Calculated properties

## monoclinic Ag2CS3 (P2_1/m)
r2SCAN+D4 results
formation enthalpy: 0.04 eV/atom

## tetragonal Mg4Sb2O (I4/mmm)
MACE-MPA-0 (machine-learned potential) results
formation enthalpy: -1.01 eV/atom

## tetragonal HfMoCu (P4/nmm)
RPA@r2SCAN results
remark: doubtful: it includes the strain energy of another functional's geometry
formation enthalpy: -0.15 eV/atom

## InAl2Bi3 (Imm2)
PET-OMat-S (machine-learned potential) results
formation enthalpy: 0.09 eV/atom

## tetragonal TiPdAu (I4mm)
HSE06 hybrid DFT results
formation enthalpy: -0.69 eV/atom

## Hf2NbSb (P4/mmm)
GGA-PBEsol results
formation enthalpy: -0.37 eV/atom

## LaAu2In2 (I4/mmm)
AM05 results
remark: doubtful: it includes the strain energy of another functional's geometry
formation enthalpy: -0.54 eV/atom

## In2Sb2TeS3Se2 (Pm)
rSCAN results
remark: doubtful: it includes the strain energy of another functional's geometry
formation enthalpy: -0.32 eV/atom

## tetragonal Li2BaSe2 (I4/mmm)
SCAN+rVV10 results
formation enthalpy: -1.78 eV/atom

## tetragonal LiNaO (P4/nmm)
TPSS results
formation enthalpy: -1.26 eV/atom

## orthorhombic Ca8N2Bi2TeSe (Amm2)
HSE06 hybrid DFT results
formation enthalpy: -1.29 eV/atom

## trigonal BaMoSbO6 (P312)
r2SCAN meta-GGA results
formation enthalpy: -2.20 eV/atom

## rhombohedral CuYTe2 (R3m)
rev-vdW-DF2 results
formation enthalpy: -0.73 eV/atom

## tetragonal HfSi3C4 (P-4m2)
HSE06 hybrid DFT results
formation enthalpy: -0.14 eV/atom

## tetragonal GaB4As4Sb (I-4)
r2SCAN+rVV10+SOC results
formation enthalpy: -0.02 eV/atom

## monoclinic RuGe2 (C2/m)
GGA-PBEsol results
formation enthalpy: -0.32 eV/atom